At the PBE0-D3(BJ) on r2SCAN+rVV10 geometries level, the reaction Na-O + NH3 → Na-NH2 + H-O of one molecule with one Na-O bond in amorphous Na2Si2O5 (at one 2.27 Å bond picked for a low transition state, with the attacked Na bonded to 4 O, and the leaving O to 1 Si and 3 Na at angles of 88°, 120° and 139° to the bond) (remark: a learned potential made the glass) shows a calculated E_LUMO − E_HOMO at Γ for the starting cell without the molecule of 5.85 eV, a calculated HOMO–LUMO gap of the reactant-complex cell at Γ of 6.17 eV and a calculated product-state energy gap of the cell at the Gamma point of 4.96 eV.
According to harmonic transition-state theory on optB88-vdW//rev-vdW-DF2, the reaction HI* → H* + I* on Mo(110) precovered with 1.1 PhMe per nm² (1.75 nm² cell) (remark: the same calculation in rev-vdW-DF2 missed its lab check on clean surfaces' barriers; any barrier to entering the layer is left out) has a log10 γ (reaction probability per gas-phase collision with the surface, no blocking by the layer, 300 °C) of 0.0.
At the HSE06 ΔSCF level, an O atom (bonded to 2 Si at 1.62 to 1.66 Å with an angle of 118°; 5.2 Å from the defect's centre; 1.2 Å into the amorphous SiO2 from the interface) at an O vacancy (charge -1; spin moment 1 μB; 2.5 Å into the monoclinic HfO2 from the interface) in a stack of monoclinic HfO2(001) on amorphous SiO2 (remark: atoms' shifts narrowly missed their lab check; one small model of the interface; the mean of any spin-split line) shows an O 1s CLS vs. the same atom with the defect absent of -0.27 eV.
According to HSE06 ΔSCF on r2SCAN geometries, a Ga atom (with a share of the trapped electrons; neighbours O at 1.87, 1.92 and 1.98 Å; nearest metal Ga at 2.56 Å; 1.45 Å from the defect) at an O vacancy (charge 0; the missing O was bonded to 2 Ga and 1 Zn; nearest metals Ga at 1.4 Å, Ga at 1.6 Å, Zn at 2.4 Å, Ga at 3.1 Å and Ga at 3.3 Å) in amorphous Ga-Zn oxide (Ga:Zn = 2:1) (remark: not checked against measurements; a learned potential made the glass) has a gallium 2p core-level binding energy minus its mean value in the film without defects of -0.13 eV.
According to GGA-PBEsol, bulk diffusion of N in fcc Ir (remark: the same calculation in r2SCAN missed its lab check) has an E_m of interstitial N of 2.10 eV.
At the DD-RSH-CAM level, Rh on Hf's site in HfO2 (P42/nmc) (remark: less sure for a partly filled d or f shell) shows a (0/2+) transition level above the valence band of 2.35 eV, a (0/2+) transition level below the conduction band of 5.00 eV, a (-/0) acceptor level above the valence band of 2.95 eV, a (-/0) acceptor level below the conduction band of 4.40 eV, a (2-/-) double acceptor level above the valence band of 3.40 eV and a (2-/-) double acceptor level below the conduction band of 3.94 eV.
According to HSE06 on r2SCAN geometries, a Zn atom (with a share of the trapped electrons; neighbours O at 1.92, 2.06 and 2.15 Å; nearest metal Zn at 2.45 Å; 2.76 Å from the defect) at interstitial H (charge -1; as a hydroxyl; nearest metals Zn at 2.5 Å, Zn at 2.6 Å, Zn at 2.7 Å, Zn at 2.8 Å and Zn at 2.9 Å) in amorphous ternary oxide containing gallium and zinc in a mole ratio of 1 to 5 (remark: such values missed their lab check; a learned potential made the glass; metals trap two of the electrons, and in HSE06 such forms are almost never as stable as charge +1; includes a lasting rearrangement of the glass) has a ⁶⁷Zn NQCC (C_Q) of -28.3 MHz and an EFG asymmetry parameter η of 0.52.
According to r2SCAN+rVV10 on rescaled r2SCAN geometries, F trapped at a vacancy of Si in CoSi2 (Fm-3m) (remark: not checked against measurements) has a log10 of the vacancy concentration per host atom required to trap 50% of the F at 100 °C of -15.0, a log10 of the vacancy concentration per host atom required to trap 50% of the F at 400 °C of -8.1 and a log10 of the vacancy concentration per host atom required to trap 50% of the F at 800 °C of -4.9.